According to revPBE+D3(BJ), LiBSe2 (space group P3m1, no. 156) has a lowest Γ-point phonon frequency excluding acoustic modes (imaginary reported as negative) of 47.12 cm⁻¹. At the PET-OMat-S (machine-learned potential) level, intermetallic LuRh2InBi (space group I4mm, no. 107) shows a lowest Γ-point phonon frequency excluding acoustic modes (imaginary reported as negative) of 59.05 cm⁻¹. According to DFT-PBE, SnSi3Ge4 (space group P-4m2) (-0.8% uniaxial strain along [001]) has a lowest Γ-point phonon frequency excluding acoustic modes (imaginary reported as negative) of 54.81 cm⁻¹. At the DFT-PBE level, Mg2SnSiN4 (space group I-4) (+1.6% uniaxial strain along [001], other dimensions held) shows a lowest Γ-point phonon frequency excluding acoustic modes (imaginary reported as negative) of 221.5 cm⁻¹, an average high-frequency dielectric constant of 5.354, a mean long-wavelength refractive index of 2.314 and an extraordinary minus ordinary refractive index of 0.096.